Simulation summary

According to MACE-MPA-0 (machine-learned potential), Ni$_4$GeSi$_3$ in No. 99 has a Hill-averaged shear modulus G$_H$ of 67.29 GPa, an E$_{VRH}$ of 178.9 GPa, an elastic tensor component C$_{11}$ of 272.2 GPa, an elastic tensor component C$_{12}$ of 80.84 GPa, an elastic tensor component C$_{13}$ of 123.5 GPa and an elastic tensor component C$_{33}$ of 423.9 GPa.

At the BEEF-vdW level, magnesium copper bismuth antimonide (Mg$_2$Cu$_2$BiSb) in No. 115 shows an electronic DOS in a window of about ±0.4 eV centered on the Fermi energy of 0.191 states/eV per atom.

At the r²SCAN level, Co2NiAl5 in R-3m (at 3 GPa) shows a net magnetic moment μ of 0.5 μB/atom.

At the HSE06 level, intermetallic NbW$_2$Pt$_2$Al$_4$ in No. 21 (at a pressure of 4 GPa) shows a computed energy gap of 0.0 eV.